DFT results

| crystal | system | theory | remark | quadrupole coupling C_Q of ⁷¹Ga [MHz] |
|---|---|---|---|---|
| reduced-density amorphous InGaZnO4 (ρ = 5.53 g cm⁻³) | Ga atom (bonded to 4 O; 3.98 Å from the defect) at an O vacancy holding one H (charge +1; as H on metal; the missing O was bonded to 1 In, 1 Ga and 1 Zn; nearest metals Zn at 1.9 Å, In at 2.1 Å, Ga at 2.7 Å, Zn at 3.4 Å and Zn at 3.4 Å) | LAK on r2SCAN geometries | such values missed their lab check; a learned potential made the glass; includes a lasting rearrangement of the glass | 17.5 |